Simulation summary

| crystal | case | functional | remark | O 1s XPS binding energy shift (initial-state approximation) referenced to the mean of all O sites in the defect-free film [eV] | O 1s binding energy shift in the initial-state approximation, relative to the same atom without the defect [eV] |
|---|---|---|---|---|---|
| amorphous InGaZnO$_4$ | O atom (bonded to 1 In, 1 Ga and 1 Zn; to 1 In, 1 Ga and 2 Zn without the defect; 2.40 Å from the defect) at an O vacancy holding two H (charge 0; as two H on metals; the missing O was bonded to 1 In, 1 Ga and 1 Zn; nearest metals Ga at 1.9 Å, Zn at 2.3 Å, In at 2.5 Å, Ga at 2.8 Å and Ga at 3.1 Å) | r²SCAN | not checked against measurements; a learned potential made the glass; includes a lasting rearrangement of the glass; with the core hole its sign may differ | 0.31 | -0.44 |
| a-InGaZnO (In:Ga:Zn = 1:1:2) | O atom (bonded to 1 Ga and 2 Zn; 2.92 Å from the defect) at interstitial H (charge -1; as a hydroxyl; nearest metals Zn at 2.4 Å, Ga at 2.6 Å, Ga at 2.7 Å, Zn at 3.0 Å and Ga at 3.0 Å) | r²SCAN | not checked against measurements; a learned potential made the glass; metals trap two of the electrons, and in HSE06 such forms are almost never as stable as charge +1; without the cell's charged background, about 0.2 eV higher per unit of positive charge; with the core hole its sign may differ | -0.46 | 0.05 |
| amorphous Ga-Zn oxide (Ga:Zn = 1:5) | O atom (bonded to 4 Zn; 3.09 Å from the defect) at interstitial H (charge -1; as H on metal; nearest metals Zn at 1.6 Å, Zn at 1.7 Å, Zn at 2.2 Å, Zn at 2.8 Å and Zn at 3.2 Å) | r²SCAN | not checked against measurements; a learned potential made the glass; usually not the lowest form at this charge; includes a lasting rearrangement of the glass; without the cell's charged background, about 0.2 eV higher per unit of positive charge; with the core hole its sign may differ | -0.12 | 0.07 |
| amorphous In-Ga-Zn oxide (In:Ga:Zn = 4:2:3) | O atom (bonded to 2 In, 1 Ga and 1 Zn; 2.47 Å from the defect) at an O vacancy holding one H (charge +1; as H on metal; the missing O was bonded to 2 In and 2 Zn; nearest metals Zn at 1.8 Å, Zn at 1.9 Å, In at 2.0 Å, In at 2.6 Å and In at 3.7 Å) | r²SCAN | not checked against measurements; a learned potential made the glass; without the cell's charged background, about 0.2 eV higher per unit of positive charge; with the core hole its sign may differ | 0.22 | 0.43 |
| amorphous oxide of In and Zn in the atomic ratio 2:1 | O atom (bonded to 3 In and 1 Zn; 2.75 Å from the defect) at interstitial H (charge +1; as a hydroxyl; nearest metals Zn at 2.4 Å, In at 2.7 Å, In at 2.7 Å, Zn at 2.8 Å and In at 2.9 Å) | r²SCAN | not checked against measurements; a learned potential made the glass; includes a lasting rearrangement of the glass; without the cell's charged background, about 0.2 eV higher per unit of positive charge; with the core hole its sign may differ | -0.08 | 0.01 |
| amorphous In-Ga-Zn oxide (In:Ga:Zn = 2:1:1) | O atom (bonded to 2 In and 1 Ga; to 3 In and 1 Ga without the defect; 2.47 Å from the defect) at an O vacancy (charge +2; the missing O was bonded to 2 In and 1 Zn; nearest metals In at 2.5 Å, In at 2.5 Å, Zn at 2.6 Å, Ga at 2.7 Å and Ga at 3.4 Å) | r²SCAN | not checked against measurements; a learned potential made the glass; without the cell's charged background, about 0.2 eV higher per unit of positive charge; with the core hole its sign may differ | -0.14 | -0.19 |
| amorphous In-Zn oxide (In:Zn = 1:2) | O atom (neighbours In at 2.04 Å (which has 4 O), Zn at 2.05 Å (5 O), Zn at 2.06 Å (4 O), In at 2.20 Å (4 O); 2.32 Å from the defect) at an O vacancy holding one H (charge +1; as H on metal; the missing O was bonded to 4 In; nearest metals In at 1.9 Å, In at 2.2 Å, In at 2.5 Å, Zn at 2.9 Å and In at 2.9 Å) | r²SCAN | not checked against measurements; a learned potential made the glass; without the cell's charged background, about 0.2 eV higher per unit of positive charge; with the core hole its sign may differ | 0.45 | 0.72 |
| a-InGaZnO (In:Ga:Zn = 1:3:2) | O atom (bonded to 1 In, 1 Ga and 1 Zn; 3.62 Å from the defect) at interstitial H (charge +1; as a hydroxyl; nearest metals Zn at 2.5 Å, In at 2.5 Å, Ga at 2.5 Å, Zn at 2.6 Å and In at 2.7 Å) | r²SCAN | not checked against measurements; a learned potential made the glass; without the cell's charged background, about 0.2 eV higher per unit of positive charge; with the core hole its sign may differ | -0.04 | 0.08 |